Simulation summary

cubic RhAl (No. 221), Zn dissolved, element-rich limits at μ_i = μ_i(pure element) or where a vacancy formation energy reaches zero, other compounds neglected | optB86b-vdW on r²SCAN geometries (remark: the same calculation in r2SCAN missed its lab check; this route is in doubt) | equilibrium activation energy of diffusion by Rh vacancies, from its most stable site (Rh-rich) 8.71 eV | equilibrium activation energy of diffusion by Rh vacancies, from its most stable site (Al-rich) 3.51 eV
orthorhombic RhSi (No. 62), Ti dissolved, element-rich limits at μ_i = μ_i(pure element) or where a vacancy formation energy reaches zero, other compounds neglected | DFT (r2SCAN) (remark: this method missed its lab check; this route is in doubt) | equilibrium activation energy of diffusion by Rh vacancies, from its most stable site (Rh-rich) 7.30 eV | equilibrium activation energy of diffusion by Rh vacancies, from its most stable site (Si-rich) 3.84 eV